{"compound": "ordered In₀.₄Ga₀.₂Al₀.₄As", "space_group": "Cm, monoclinic", "system": "neutral antisite As on the Al sublattice (AsAl) (site 1 of 2), 30-site supercell", "method": "DFT-PBEsol", "theoretical E_LUMO − E_HOMO [eV]": 0.000}
{"compound": "RuGe", "space_group": "Pm-3m, cubic", "system": "neutral O interstitial defect (Oᵢ), 32-site supercell", "method": "DFT-r2SCAN", "theoretical E_LUMO − E_HOMO [eV]": 0.000}
{"compound": "Nb4As3P", "space_group": "C2", "method": "DFT-r2SCAN", "remark": "doubtful", "theoretical E_LUMO − E_HOMO [eV]": 0.058}
{"compound": "MoSeTe", "space_group": "P-3m1", "system": "Sb substituting for Se, 1 in 8", "method": "DFT (LDA)", "theoretical E_LUMO − E_HOMO [eV]": 0.000}
{"compound": "rhombohedral perovskite KNbO₃", "system": "Ru incorporated on the Nb sublattice (RuNb), 1 of 7 replaced", "method": "DFT-PBE", "theoretical E_LUMO − E_HOMO [eV]": 0.819}
{"compound": "In8TeSSe6", "space_group": "Cm", "system": "Zn substituting for In (site 4 of 8), 6.25% Zn", "method": "PBE+D3(BJ)", "theoretical E_LUMO − E_HOMO [eV]": 0.000}
{"compound": "Hf3ZrSe8", "space_group": "P2/m", "system": "Sb substituting for Se (site 3 of 4), 1 in 16", "method": "SCAN", "theoretical E_LUMO − E_HOMO [eV]": 0.000}
{"compound": "WO3", "space_group": "P-421m", "system": "N substituting for O (next to 1 W), 8.33% N", "method": "WC", "theoretical E_LUMO − E_HOMO [eV]": 0.000}